{"formula": "dissociation step Mo(HF)(NH)(ad) → Mo(NH)(ad) + HF(ad) on β-Mo2N(001) with mixed Mo/N termination", "xc": "optB88-vdW//rev-vdW-DF2", "remark": "this method puts whole depositions too far uphill; the program warned about an electronic state", "ΔrE for separately adsorbed species [eV]": 0.23}
{"formula": "Ti(CH3)(a) → Ti(a) + CH3(a) on the Al3Ti(110) surface terminated by Al", "xc": "optB88-vdW//rev-vdW-DF2", "remark": "this method puts whole depositions too far uphill", "ΔrE for separately adsorbed species [eV]": 0.55}
{"formula": "CH2CH* + O* -> C2H2* + OH* on Ru (10-11)", "xc": "optB88-vdW//rev-vdW-DF2", "remark": "not checked against measurements", "ΔrE for separately adsorbed species [eV]": -0.01}
{"formula": "loss of one Cl from SiCl2OC(CH3)(CHC(CH3)(O))* to form SiClOC(CH3)(CHC(CH3)(O))* and Cl* on mixed Ni/Si-terminated NiSi(111)", "xc": "optB88-vdW//rev-vdW-DF2", "remark": "not checked against measurements; the surface itself rearranges", "ΔrE for separately adsorbed species [eV]": -0.19}
{"formula": "amorphous SiO2 with 4.1 OH per 100 Å² of surface", "case": "reaction O-H* + Mo(NtBu)2(NMe2)2 → O-Mo(NtBu)2(NMe2)* + HNMe2 (Mo(NtBu)2(NMe2)2 = bis(tert-butylimido)bis(dimethylamido)molybdenum) at a full inhibitor layer of acetic acid (bound by AcOH + OH* → C2H3O2* + H2O; 3.4 per nm²), 1.45 nm² cell", "xc": "rev-vdW-DF2//r²SCAN+rVV10", "remark": "not checked against measurements; one patch of a glass that a learned potential made; the slab has a lower form", "ΔE_rxn (separated reactants → adsorbed products) [eV]": -0.08}
{"formula": "Al–CH3 bond cleavage in adsorbed Al(CH3) to give adsorbed fragments on Mo(321)", "xc": "r²SCAN+rVV10//rev-vdW-DF2", "remark": "this method puts whole depositions too far uphill", "ΔrE for separately adsorbed species [eV]": -0.50}
{"formula": "Ir(111) with a terrace O coverage of 3.9 nm⁻²", "case": "etch step *IrO + *O → IrO2(g) (the Ir is an adatom, and takes O from the terrace), 1.02 nm² cell", "xc": "RPBE//r²SCAN+rVV10", "remark": "not checked against measurements", "ΔE to the adsorbed final state, prior to desorption [eV]": 0.25}
{"formula": "amorphous HfO2 with 6.7 OH per nm²", "case": "reaction MoCl5 → MoCl4* + Cl*, 1.19 nm² cell", "xc": "r²SCAN+rVV10", "remark": "not checked against measurements; one patch of a glass that a learned potential made; other bonds change too", "ΔE_rxn (separated reactants → adsorbed products) [eV]": -3.57}
{"formula": "AlHCl* → AlH* + Cl* on Al/Co-terminated CoAl(110)", "xc": "rev-vdW-DF2", "remark": "this method puts whole depositions too far uphill", "ΔrE for separately adsorbed species [eV]": 0.59}
{"formula": "Nb(CO)3* → Nb(CO)2* + CO* on Si-terminated NbSi2(10-12)", "xc": "rev-vdW-DF2", "remark": "this method puts whole depositions too far uphill", "ΔrE for separately adsorbed species [eV]": -0.01}
{"formula": "reaction Ru(dmbd)(CO)* → Ru(dmbd)* + CO* on Al-terminated RuAl(100)", "case": "dmbd: 2,3-dimethylbutadiene", "xc": "rev-vdW-DF2", "remark": "this method puts whole depositions too far uphill", "ΔrE for separately adsorbed species [eV]": 1.59}
{"formula": "bare TiN(100)", "case": "reaction InMe3 → InMe2* + Me* (InMe3 = trimethylindium), 1.16 nm² cell", "xc": "RPBE//r²SCAN+rVV10", "remark": "not checked against measurements", "reaction energy from the separated reactants to the adsorbed products, with the surface annealed [eV]": 0.52}
{"formula": "surface reaction SiH2OH_ads → SiH2_ads + OH_ads over W(110)", "xc": "r²SCAN+rVV10//rev-vdW-DF2", "remark": "not checked against measurements", "ΔrE for separately adsorbed species [eV]": -0.24}
{"formula": "dissociation of adsorbed AlBrCl into adsorbed AlCl and an adsorbed Br atom on Al-terminated γ-TiAl(110)", "xc": "rev-vdW-DF2", "remark": "this method puts whole depositions too far uphill", "ΔrE for separately adsorbed species [eV]": 0.21}
{"formula": "otherwise H-covered Si(110)", "case": "reaction InCl3(g) → InCl2* + Cl* (dissociative adsorption) at two bonded surface atoms (bare Si and bare Si), 1.25 nm² cell", "xc": "HSE06-D3(BJ)//r²SCAN+rVV10", "remark": "not checked against measurements", "energy of reaction, from isolated reactants to product [eV]": -3.27}
{"formula": "the reaction Cu(hfac)(cod)* + O* → Cu(CF3C(O)CC(CF3)O)(cod)* + OH* on Cu(111)", "case": "cod: 1,5-cyclooctadiene, hfac: hexafluoroacetylacetonate", "xc": "RPBE//rev-vdW-DF2", "remark": "this method puts whole depositions too far uphill", "ΔrE for separately adsorbed species [eV]": 0.44}
{"formula": "elementary step cyclo[C(CHCH3)CHCHCHCH]* → cyclo[C(CHCH2)CHCHCHCH]* + H* over Si-terminated IrSi(011) (lattice parameters b < a < c)", "xc": "rev-vdW-DF2", "remark": "not checked against measurements", "ΔrE for separately adsorbed species [eV]": 0.31}
{"formula": "cleavage of fluorine from surface-bound SiClF, with SiCl and F both staying adsorbed, on tetragonal MoSi2(112) terminated by silicon", "xc": "optB88-vdW//rev-vdW-DF2", "remark": "not checked against measurements; the surface itself rearranges", "ΔrE for separately adsorbed species [eV]": -0.13}
{"formula": "H-covered Si0.75Ge0.25(001)-2×1", "case": "reaction H* + H* → H2(g) (recombinative desorption) at neighbouring atoms of two dimers in one row (Si-H and Si-H), 2.41 nm² cell", "xc": "rev-vdW-DF2//r²SCAN+rVV10", "remark": "not checked against measurements; one random arrangement of the alloy", "reaction energy ΔEr to the isolated products [eV]": 2.25, "energy change of reaction up to the adsorbed products [eV]": 2.17, "desorption energy of the gaseous product [eV]": 0.08}
{"formula": "hydrogen loss from adsorbed SiH3F (SiH3F* → SiH2F* + H*) on the Si/Ti-terminated C54-TiSi2(131) slab with bulk axes a < b < c", "xc": "RPBE//rev-vdW-DF2", "remark": "not checked against measurements", "ΔrE for separately adsorbed species [eV]": -0.52}
{"formula": "CH2C(O)O* + O* -> CHC(O)O* + OH* on Rh (211)", "xc": "rev-vdW-DF2", "remark": "not checked against measurements", "ΔrE for separately adsorbed species [eV]": -0.07}
{"formula": "elementary step CH3CH(CH2)NC(CH3)O* + * → CH3CH(CH)NC(CH3)O* + H* on Co(0001)", "xc": "rev-vdW-DF2", "remark": "not checked against measurements", "ΔrE for separately adsorbed species [eV]": -0.12}
{"formula": "the reaction cyclo[C(CH2CH3)CH2CH2CH2CH]* → cyclo[C(CH2CH3)CH2CH2CHCH]* + H* on Ru/Si-terminated CsCl-type RuSi(110)", "xc": "rev-vdW-DF2", "remark": "not checked against measurements", "ΔrE for separately adsorbed species [eV]": 0.27}
{"formula": "stepped Si(001)-(2×1) with rebonded SB steps, Cl-terminated except at the reaction site", "case": "reaction CH3* + H* → CH4(g) (recombinative desorption) at two neighbouring rebonded atoms at a step's foot (Ge-CH3 and Ge-H), 4.73 nm² cell", "xc": "RPBE//r²SCAN+rVV10", "remark": "not checked against measurements; a state with two lone dangling bonds may have a lower, spin-polarized form", "reaction energy ΔEr to the isolated products [eV]": 0.90, "energy change of reaction up to the adsorbed products [eV]": 0.87, "desorption energy of the gaseous product [eV]": 0.03}